{"formula": "SiGeC2", "sg": "P-6m2", "case": "ε_biax = -2.25% in the (10-10) plane", "xc": "LDA", "lowest optical phonon at the zone centre (negative if imaginary) [cm⁻¹]": 44.24}
{"formula": "Th2Sn", "sg": "I4/mcm", "xc": "PET-MAD-S 1.6 (machine-learned potential)", "lowest optical phonon at the zone centre (negative if imaginary) [cm⁻¹]": 38.16}
{"formula": "breithauptite (NiSb)", "case": "uniaxial strain ∥ [0001]: +1%", "xc": "MACE-MPA-0 (machine-learned potential)", "lowest optical phonon at the zone centre (negative if imaginary) [cm⁻¹]": 119.7}
{"formula": "NiAs-type MoN", "sg": "P6_3/mmc", "xc": "optB88-vdW", "lowest optical phonon at the zone centre (negative if imaginary) [cm⁻¹]": 147.4}
{"formula": "CoPt4Ni3Si8", "sg": "Pm", "xc": "PET-OMat-S (machine-learned potential)", "lowest optical phonon at the zone centre (negative if imaginary) [cm⁻¹]": 48.95}
{"formula": "Ge5Si", "sg": "Imm2", "case": "ε_biax = +0.75% in the (001) plane", "xc": "PET-OMAD-S (machine-learned potential)", "lowest optical phonon at the zone centre (negative if imaginary) [cm⁻¹]": 78.21}
{"formula": "Ca2BiTaO6", "sg": "P4/mmm", "xc": "PBE", "lowest optical phonon at the zone centre (negative if imaginary) [cm⁻¹]": -252.1}
{"formula": "wurtzite BP", "xc": "MACE-MPA-0 (machine-learned potential)", "lowest optical phonon at the zone centre (negative if imaginary) [cm⁻¹]": 193.5}